Simulation summary

Crystal; Space group; System; Method; EA [eV]
monoclinic BiSb3Te6; Cm, monoclinic; 2D sheet, 2-layer; PBE+D3(BJ); 4.33